AgBiMo₄O₁₄ (space group No. 79) / HSE06 / optical dielectric constant 3.70 / index of refraction (n) 1.92 / refractive index anisotropy (Δn) 0.097 / below-gap reflectance 0.100 / αe 37.3 Å³ per formula unit